Simulation summary

3C-SiC in F-43m, Ag on Si's site, neutral, 3 unpaired electrons, 1e20 defects/cm³; r2SCAN + T-matrix and Boltzmann transport (remark: this method missed its lab check; leaves out scattering by the defect's spin or reorientation; may not be converged in the phonon mesh); kL (T = 300 K, boundary scattering length 20 nm): 29.9 W/(m·K); kL (T = 300 K, boundary scattering length 100 nm): 65.4 W/(m·K); kL (T = 300 K, boundary scattering length 1000 nm): 104 W/(m·K)